Cd₄S₂SeTe in Cm by TPSSh → theoretical band gap 1.29 eV
VRbOBrCl₃ in P1 by HSE06 → theoretical band gap 2.26 eV
γ-InSe in R3m by B1WC → theoretical band gap 1.10 eV; vs experimental value: band gap 1.29 eV (γ)
Cs₄FrHBr₄ in I4/m, uniaxial [100] strain of +3% by DD-r²SCANH+SOC → theoretical band gap 5.50 eV